Calculated properties

RPBE//r²SCAN+rVV10 gives the ligand transfer O* + COF2 → O-COF* + F*, which hands F to a top Mg atom (originally bonded to 5 O) on clean MgO(100) slab (1.41 nm² cell) (remark: not checked against measurements; a lower path may exist; the saddle may be that of another motion) an activation energy E_a, referenced to the adsorbed state of 0.27 eV, an E_TS relative to the separated reactants of -0.21 eV and a reverse barrier of 0.03 eV.
r²SCAN+rVV10 gives MgCp2 adsorbed on bare monoclinic HfO2(001) (coverage 0.95 per nm², intact) (remark: partly dissociated, with a bond stretched by over 18%; the surface is metastable, as it has a lower form; a bond of the surface opens) a Bader charge on the adsorbate (net, positive for electron loss) of 0.29 e and a vacuum level shift upon adsorption of -0.21 eV.
r²SCAN on r²SCAN+rVV10 geometries gives a C atom (in C4H13N2O3Si; bonded to 3 H and N; one of 4 alike) of the adsorbed product of the step O-SiH(NMe2)2* + O3 → O-Si(NMe2)2(OOOH)* (earlier: SiH(NMe2)3 binds at O-H and loses NMe2 as HNMe2) on α-cristobalite SiO2(101) with 4.9 single silanols per nm² (coverage 0.61 per nm²) (remark: the product may have lower forms) a ground-state q_Bader(C) of 0.30 e, an atoms-in-molecules (AIM) charge on C with the core vacancy present and its charge counted of -0.77 e, a ΔN_Bader of the adsorbate (core-hole state minus ground state, overestimates charge transfer) of 0.07 and a peak-to-peak variation of the initial-state carbon 1s shift among like atoms of 0.38 eV.
LAK with a full core hole on r²SCAN geometries gives an O atom (of a hydroxyl; neighbours Ga at 1.86 Å (which has 4 O), In at 2.11 Å (6 O); H at 1.023 Å; 1.02 Å from the defect) at interstitial H (charge +1; as a hydroxyl; nearest metals Ga at 2.3 Å, In at 2.6 Å, In at 2.7 Å, In at 2.9 Å and In at 2.9 Å) in amorphous In-Ga-Zn oxide (In:Ga:Zn = 2:3:1) (1 eV broadening, energy scale calibrated to ZnO's measured peak) (remark: such values missed their lab check; a learned potential made the glass) an E_onset (O K-edge, σ = 0.25 Mb) of 533.35 eV, an O K-edge XAS intensity-weighted average energy (IWAE, 528–548 eV) of 539.78 eV, an oxygen K-edge absorption peak energy (1st of 3 peaks) of 534.5 eV, an O K-edge absorption peak energy (2nd of 3 peaks) of 537.2 eV and an E_peak (O K-edge absorption, peak 3 of 3) of 540.3 eV.
DFT-PBEsol gives the band of the antisymmetric C-H stretch of CH2 bonded to C and Ru (2 modes per cell) at the reacting site after the step Ru(dmbd)(CO)3 → Ru(dmbd)(CO)2* + CO (dmbd = 2,3-dimethylbutadiene) on β-Si3N4(0001) functionalized with NH2 at 6.0/nm² and NH at 6.0/nm² (1.5 nm² cell) (remark: such values missed their lab check in r2SCAN+rVV10; the product may have lower forms) an ω_harm (intensity-weighted mean) of 3099 cm-1.
r²SCAN+rVV10 gives a single manganese adatom on the fluorine-terminated (111) surface of silicon (one fluorine atom per top-layer atom) (remark: this method missed its lab check on barriers; functionals disagree on its spin; an idealized termination) a minimum activation energy for surface diffusion by hopping of 0.170 eV.
RPBE on rescaled rev-vdW-DF2 geometries gives boron ingress at the Ni/Si-terminated (010) face of NiSi (axes b < a < c, 1.7 B atoms/nm², from its most stable site up to 2.15 Å deep to that 2.15 to 4.3 Å deep) (remark: not checked against measurements; a host atom moved far off its site; metastable, as a structure with a displaced host atom lies over 1 eV lower; the saddle leads to a state with a displaced host atom; not the effective barrier, as the route passes a lower minimum that would trap the atom) a transition-state energy relative to the initial state, excluding zero-point energy of 0.58 eV.
PBEsol + harmonic transition-state theory on rescaled r²SCAN geometries and vibrations predicts that diffusion of interstitial P in MoN (molybdenum mononitride) in Pnma (at rest P takes a site of N and pushes that atom out, in the fastest direction, along [001], under 1 bar of P2, as if the solution stayed dilute and no compound formed) (remark: not checked against measurements; the defect's cell may have distorted, which slightly raises its energy; the small cell strains the interstitial, raising its energy; the small cell strains the saddle, raising its energy; one saddle of the network is mostly a move of host atoms, with an assumed prefactor; a lower path may have been missed; reaching this path from the most stable site may cost more) has a log₁₀[Φ/(atoms m⁻¹ s⁻¹)] at 100 °C of -75.7, a log₁₀[Φ/(atoms m⁻¹ s⁻¹)] at 400 °C of -34.2 and a log₁₀[Φ/(atoms m⁻¹ s⁻¹)] at 800 °C of -14.9.
r²SCAN+rVV10//rev-vdW-DF2 predicts that the reaction SiClI* → SiI* + Cl* on Sc/Si-terminated ScSi(010) (axes c < a < b) (remark: not checked against measurements) has an energy change of the surface reaction, each species adsorbed on its own of -1.77 eV.
r²SCAN+rVV10 gives a zero-bias junction of FE Hf0.5Zr0.5O2(001) (Pca2_1) with Ti-terminated TiN(111) on both sides (8 cation planes thick, ordered alloy, rock-salt TiN strained to fit the film, abrupt single-domain model, polarization counted from cubic fluorite, with Ru in place of the metal of the electrode's first plane at its top interface, polarized toward the top interface, at the interface that the polarization points toward) (remark: not checked against measurements; the film reconstructed here) a film–electrode spacing, measured from the outermost cations to the first electrode plane of 2.52 Å, a rumpling of the electrode's first atomic plane of 0.65 Å, an area-normalized Bader charge of the adjacent half-electrode of -1.04 e/nm², an average Bader charge per O atom in the film's outermost O layer of -1.27 e and a maximum protrusion of film oxygen beyond the film's outermost cations of 0.83 Å.
PBE0-D3(BJ)/SMD//B3LYP-D4 gives the Ge-Ge bond-breaking attack of NH2O⁻(aq) on the GeH(GeH3)2-GeH3 cluster model of germanium (3 further explicit waters, etchant at 1 mol/L, direct path with no adduct) (remark: this method missed its lab check; no saddle was found, so a constrained structure stands in for it; in ωB97M-V/SMD it lies below a neighboring minimum, so is no barrier from that side) a ΔG‡ of the first step (concerted Ge–O formation and Ge–Ge cleavage) measured from the separated reactants at 25 °C of 90.7 kJ mol⁻¹.
DFT-PBEsol gives the band of the rock of CH3 bonded to N (mixed with the antisymmetric N-C stretch of CH3 bonded to N; the 3rd highest in wavenumber of 4 such; one mode per cell) at the reacting site after the step SiMe3(NMe2) → SiMe3* + NMe2* on bare hexagonal-structure La2O3(0001) slab (1.2 nm² cell) (remark: not checked against measurements; the product may have lower forms) a surface-normal component of the infrared intensity per cell of 0.3 km/mol.
DFT (r2SCAN) gives a Ga atom (bonded to 4 O at 1.84 to 1.91 Å) (the lower in coupling of 2 such) in amorphous oxide of Ga and Zn in the atomic ratio 1:1 (defect-free, quenched sample 8) (remark: such values missed their lab check; a learned potential made the glass) a ⁷¹Ga quadrupolar coupling constant C_Q of -21.7 MHz and a quadrupolar asymmetry of 0.83.
DFT (r2SCAN) predicts that an O atom (bonded to 2 Ga and 1 Zn; 3.14 Å from the defect) at interstitial H (charge +1; as a hydroxyl; nearest metals Ga at 2.5 Å, Ga at 2.6 Å, Ga at 2.6 Å, Ga at 2.7 Å and Ga at 3.3 Å) in amorphous oxide of Ga and Zn in the atomic ratio 5:1 (remark: not checked against measurements; a learned potential made the glass; includes a lasting rearrangement of the glass; without the cell's charged background, about 0.2 eV higher per unit of positive charge; with the core hole its sign may differ) has an initial-state O 1s core-level shift (CLS) from the mean O binding energy in the defect-free film of -0.85 eV and a defect-induced initial-state shift in the O 1s binding energy of the same atom of -0.77 eV.
r²SCAN+rVV10 predicts that an individual C atom on the (110) surface of Al (remark: not checked against measurements) has an adsorption energy referenced to the isolated gas-phase atom (negative if bound) of -6.718 eV.
HISS gives C on As's site near the interface of Al2O3 on As-terminated In0.5Ga0.5As(001) (3.8 Å into the In0.5Ga0.5As from interface 1, the upper As-terminated (001) face of In0.5Ga0.5As against Al2O3) (remark: one site in one model; shallow levels aren't counted) a defect charge q stable over the whole In0.5Ga0.5As bandgap of -1 e.
RPBE//rev-vdW-DF2 predicts that AlH(CH3) adsorbed on the Al-terminated RuAl(100) surface pre-covered by 13.0 F nm⁻² (1.07 nm² cell) (remark: the same calculation in rev-vdW-DF2 missed its lab check on clean surfaces; a bond is so stretched that an adsorbate may be little more than its pieces; the layer rearranges into a higher form than its reference, and a lower one may exist) has a formation energy from bulk Al and gaseous CH4 of -2.10 eV.
r²SCAN+rVV10 predicts that Br-covered W(110) at a coverage of 7.1 Br atoms/nm², starting from the clean surface (0.85 nm² cell) (remark: from a provisional projection) has a mean ICOHP per Br–W bond, added Br with 3 W neighbours of -1.89 eV and an ICOBI_avg (Br–W) for added Br with 3 Br–W bonds of 0.30.
DFT (r2SCAN) predicts that F on N's site at the perfect basal screw dislocation in GaN in P63mc (Burgers vector 1/3⟨11-20⟩, line along ⟨11-20⟩, core structure: shuffle set, in the middle of a six-membered ring, one defect per 12.7 Å of line) (remark: this method missed its lab check in Si) has a binding energy to the dislocation in charge state +2 (positive = attractive) of 1.40 eV, a binding energy to the dislocation in charge state +1 (positive = attractive) of 2.03 eV and a binding energy to the dislocation in charge state 0 (positive = attractive) of 2.62 eV.
binary-encounter-Bethe (BEB) theory on G0W0 levels//ωB97X-D3(BJ) gives gaseous FeCl2(CO)2 (name: dicarbonyldichloroiron) (remark: not checked against measurements) a total electron-impact ionization cross section Q_ion(70 eV) of 15.6 Å², a total electron-impact ionization cross section Q_ion(100 eV) of 15.6 Å², a total electron-impact ionization cross section Q_ion(200 eV) of 13.1 Å², a total electron-impact ionization cross section Q_ion(500 eV) of 8.13 Å² and a total electron-impact ionization cross section Q_ion(1000 eV) of 5.06 Å².
r²SCAN+rVV10 gives the band of the Ta-N stretch of N bonded to two C and Ta (2 modes per cell) at the reacting site after the step Ta(NMe2)5 → Ta(NMe2)4* + NMe2* on uncovered (0001) face of ruthenium (1.0 nm² cell) (remark: such values missed their lab check in r2SCAN+rVV10; the product may have lower forms) an ω_harm (intensity-weighted mean) of 315 cm-1 and a harmonic freq. (deuterated, H → D) of 280 cm-1.
DFT-PBEsol gives Ta45Si30C25 with an amorphous structure (melt-quenched) (remark: some light atoms bonded to each other; a learned potential made the glass) a mass density of 11.2 g/cm^3.
hybrid DFT (HSE06) gives a complex of an In vacancy defect and Ti on the In site in bixbyite indium(III) oxide (on the In site with 6 O neighbours at a mean 2.18 Å and the In site with 6 O neighbours at a mean 2.19 Å, net spin 2 μB at charge +2 and 1 μB at charge +1) (remark: the same atoms are lower as another defect) an offset ΔQ of the potential energy curve minima for charge states +2 and +1 of 2.87 amu^½ Å and a largest shift in atomic position between the relaxed +2 and +1 charge states of 0.16 Å.
r²SCAN with half a core hole predicts that an O atom (neighbours In at 2.09 Å (which has 4 O), In at 2.13 Å (4 O), In at 2.26 Å (6 O), In at 2.34 Å (6 O); 2.61 Å from the defect) at an O vacancy (charge +2; the missing O was bonded to 3 In and 1 Zn; nearest metals Zn at 2.5 Å, In at 2.6 Å, In at 2.7 Å, In at 2.7 Å and In at 3.0 Å) in amorphous oxide of In and Zn in the atomic ratio 5:1 (remark: such values missed their lab check; a learned potential made the glass) has a ΔE_onset (O K-edge XAS, relative to the same atom without the defect) of -0.41 eV and a defect-induced shift of the same atom's O K-edge absorption centroid of -0.27 eV.
optB88-vdW//rev-vdW-DF2 predicts that the reaction Si2H6* → SiH3SiH2* + H* on Co/Si-terminated CoSi(100) precovered with 8.5 Cl per nm² (1.17 nm² cell) (remark: the same calculation in rev-vdW-DF2 missed its lab check on clean surfaces' barriers; the surface itself rearranges; it may split as it lands; the layer rearranges into a higher form than its reference, and a lower one may exist) has an activation barrier relative to the adsorbed reactant of 1.62 eV.
DFT (r2SCAN) gives an O atom (bonded to 4 In; 3.78 Å from the defect) at interstitial H (charge -1; as a hydroxyl; nearest metals In at 2.6 Å, In at 2.6 Å, In at 2.8 Å, In at 2.9 Å and Zn at 2.9 Å) in amorphous In-Ga-Zn oxide (In:Ga:Zn = 10:1:1) (remark: such values missed their lab check; a learned potential made the glass; metals trap two of the electrons, and in HSE06 such forms are almost never as stable as charge +1; includes a lasting rearrangement of the glass) a ¹⁷O QCC (C_Q) of -2.01 MHz and a quadrupolar asymmetry of 0.85.
hybrid DFT (HSE06) gives S on N's site next to a vacancy of B in BN in F-43m (charge +1, spin 1/2, about Cs symmetry, nucleus: N with 3 B at 1.53 to 1.55 Å, with the most spin, mean of 2 alike) (remark: may be spin-contaminated) an atomic p spin population ρ_p (PAW sphere) of 0.438 electrons.
DFT (r2SCAN) predicts that a Ga atom (bonded to 5 O; 3.90 Å from the defect) at an O vacancy with one H 2.6 Å away (charge -1; as H on metal; the missing O was bonded to 4 Ga; the metals nearest to the vacant site are Ga at 1.5 Å, Ga at 1.8 Å, Ga at 2.3 Å, Ga at 2.3 Å and Ga at 3.3 Å) in amorphous form of Ga2O3 (remark: not checked against measurements; a learned potential made the glass; metals trap two of the electrons; without the cell's charged background, about 0.2 eV higher per unit of positive charge; with the core hole its sign may differ) has an initial-state Ga 1s core-level shift (CLS) from the mean Ga binding energy in the defect-free film of -0.30 eV and a defect-induced initial-state shift in the Ga 1s binding energy of the same atom of -0.09 eV.
harmonic transition-state theory on rev-vdW-DF2 gives the conversion of Rh(acac)3* to co-adsorbed Rh(CH3C(O)CHC(CH2)O)(acac)2* and H* on Rh(211) covered beforehand with 10.1 H per nm² (1.78 nm² cell, acac: acetylacetonate) (remark: this method missed its lab check on clean surfaces' barriers; may be too fast, as any rise to the separated fragments isn't counted) a log10 k_f(200 °C) in s⁻¹ of 7.6, a log10 k_f(300 °C) in s⁻¹ of 8.5 and a log10 k_f(400 °C) in s⁻¹ of 9.2.
ωB97M-V/SMD//B3LYP-D4 gives the intermediate in the aqueous cleavage of the In-P bond of In(OH)2(H2O)-PH2 (a cluster model of InP) by OH⁻ (4 further explicit waters, etchant at 1 mol/L, hydrolysis; at this point: with the bond broken and no new group other than water on the metal) a Wiberg bond index of the In–P bond to the leaving group of 0.04, an IAO charge on the central In atom of 1.57 e and a leaving P atom charge (IAO) of -0.66 e.
DFT (r2SCAN) predicts that an O atom (bonded to 2 In and 1 Ga; 3.55 Å from the defect) at an O vacancy (charge 0; the missing O was bonded to 2 In, 1 Ga and 1 Zn; nearest metals Ga at 1.5 Å, In at 2.1 Å, In at 2.6 Å, Zn at 2.9 Å and Zn at 3.0 Å) in amorphous mixed oxide of indium, gallium and zinc in the atomic proportions 3:2:1 (remark: not checked against measurements; a learned potential made the glass; with the core hole its sign may differ) has an initial-state O 1s core-level shift (CLS) from the mean O binding energy in the defect-free film of 0.08 eV and a defect-induced initial-state shift in the O 1s binding energy of the same atom of -0.02 eV.
DFT (r2SCAN) predicts that Cd diffusion by exchange with a vacancy in Pd2Si (palladium silicide) in P-62m (on Pd's site, paired with a vacancy of Pd) has a Bader charge on Cd in the most stable configuration of 0.51 e, a magnetic moment of the cadmium atom in the minimum-energy configuration of 0 μB, a defect relaxation volume in the ground state of 4.2 Å3, a shortest Cd–Pd interatomic distance in the most stable configuration of 2.73 Å and a shortest Cd–Si interatomic distance in the most stable configuration of 2.78 Å.